crystal; space group; case; method; result; measured
In2ScAlO6; R-3; -; SevenNet-l3i5 (machine-learned potential); frequency of the lowest Γ-point optical mode (negative values denote imaginary frequencies) 107.5 1/cm; -
Zn6SSe4Te; P3m1; -; MACE-MPA-0 (machine-learned potential); frequency of the lowest Γ-point optical mode (negative values denote imaginary frequencies) 27.79 1/cm; -
Ti4C3N; Pm-3m; -; PET-OMat-S (machine-learned potential); frequency of the lowest Γ-point optical mode (negative values denote imaginary frequencies) 287.0 1/cm; -
cubic rubidium hexafluorosilicate; Fm-3m; -; GGA-PBE; "frequency of the lowest Γ-point optical mode (negative values denote imaginary frequencies) 52.89 1/cm; mean high-frequency relative permittivity 1.878; orientationally averaged refractive index in the long-wavelength limit 1.370; signed birefringence (nε − nω) 0.000"; refractive index = 1.3534 (at 589 nm)
Si2GeO6; C2; -1.6% biaxial strain in the (010) plane; MACE-MPA-0 (machine-learned potential); frequency of the lowest Γ-point optical mode (negative values denote imaginary frequencies) 120.2 1/cm; -
InGaAl2N4; Cm; -; GGA-PBEsol; "frequency of the lowest Γ-point optical mode (negative values denote imaginary frequencies) 121.7 1/cm; mean high-frequency relative permittivity 5.626; orientationally averaged refractive index in the long-wavelength limit 2.372"; -
MgZnO2; R-3m; +1% uniaxial deformation along [11-20]; GGA-PBEsol; "frequency of the lowest Γ-point optical mode (negative values denote imaginary frequencies) 108.8 1/cm; mean high-frequency relative permittivity 4.120; orientationally averaged refractive index in the long-wavelength limit 2.030"; -
TiNbAl6; P4/mmm; -; PET-OMat-S (machine-learned potential); frequency of the lowest Γ-point optical mode (negative values denote imaginary frequencies) 146.7 1/cm; -
rutile-type zirconia; -; +1% (001) biaxial strain, out-of-plane dimension fixed; GGA-PBEsol; "frequency of the lowest Γ-point optical mode (negative values denote imaginary frequencies) 119.5 1/cm; mean high-frequency relative permittivity 5.144; orientationally averaged refractive index in the long-wavelength limit 2.268; signed birefringence (nε − nω) 0.146"; "unstrained ZrO2 (baddeleyite, P21/c): size of the birefringence = 0.07 (greatest minus least index); unstrained ZrO2 (phase not stated): electronic permittivity = 4.8 (from refractive index squared), refractive index = 2.17"
tungsten disulfide; P6_3/mmc; with the lattice vectors of WSe2; rev-vdW-DF2; frequency of the lowest Γ-point optical mode (negative values denote imaginary frequencies) 13.82 1/cm; -
CaCdAsI; Pmm2; -; PET-MAD-S 1.6 (machine-learned potential); frequency of the lowest Γ-point optical mode (negative values denote imaginary frequencies) 29.85 1/cm; -
Ag2NiSn; Pmm2; -; SevenNet-l3i5 (machine-learned potential); frequency of the lowest Γ-point optical mode (negative values denote imaginary frequencies) 55.81 1/cm; -
KScO2; R-3m; +3% [1-100] uniaxial strain, lateral dimensions fixed; DFT-LDA; frequency of the lowest Γ-point optical mode (negative values denote imaginary frequencies) 130.0 1/cm; -
Al2Se2Te; R3m; -; optB88-vdW; frequency of the lowest Γ-point optical mode (negative values denote imaginary frequencies) -101.2 1/cm; -
Pt2VPdGe2Si2; Pm; -; MACE-MPA-0 (machine-learned potential); frequency of the lowest Γ-point optical mode (negative values denote imaginary frequencies) 60.94 1/cm; -
Au5Zn; R32; -; PET-OMat-S (machine-learned potential); frequency of the lowest Γ-point optical mode (negative values denote imaginary frequencies) 34.29 1/cm; -